r²SCAN+rVV10 predicts that the tetragonal Zn4SbAsI2(102) surface (I-42m) has an E_surf of 0.43 J m-2.
DFT-r2SCAN gives the tetragonal cesium nickel phosphide CsNi2P2(001) surface (I4/mmm) (spin-paired calculation) an E_surf of 0.36 J m-2.
r²SCAN+rVV10 gives the tetragonal indium tin bromide InSn2Br5(301) surface (I4/mcm) an E_surf of 0.25 J m-2.
DFT-PBEsol predicts that the rhombohedral MgSi10C10(11-20) surface (R3m) has an E_surf of 3.02 J m-2.